* rhombohedral cadmium metastannate, neutral native Cd interstitial (Cd_{i}), pure-element reservoirs, 40-atom supercell: BEEF-vdW (remark: doubtful: it includes the strain energy of another functional's geometry) formation enthalpy 3.49 eV
* Pu2Ni2In (P4/mbm), (100) surface, 3.5 Å film: DFT (r2SCAN) (remark: not the ground state; doubtful: it includes the strain energy of another functional's geometry) surface energy γ 1.00 J/m²
* rhombohedral Cu2Ni3Ru2 (R3m), (11-20) facet, 3.9 Å thick layer: DFT (r2SCAN) (remark: doubtful) work function 4.31 eV
* YbGa2Al2 (I4/mmm), neutral Ga vacancy, 25-atom cell: DFT-PBEsol electronic density of states near the Fermi level (within about 0.4 eV) 1.520 states/eV per atom
* rhombohedral Al2Ta2Ti3C3 (R-3m): BEEF-vdW electronic density of states near the Fermi level (within about 0.4 eV) 0.320 states/eV per atom
* tetragonal PdLaGeP (P4/nmm), (100) facet, 12.5 Å thick layer: DFT-PBEsol work function 3.92 eV
* Sr4SbBr5 (C2/m), (010) surface, 6.9 Å film: HISS electron affinity χ 2.59 eV
* tetragonal NiIr4Y5 (P4/mmm), (110) facet, 4.7 Å thick layer: DFT-PBEsol (remark: doubtful) electronic density of states near the Fermi level (within about 0.2 eV) 0.554 states/eV per atom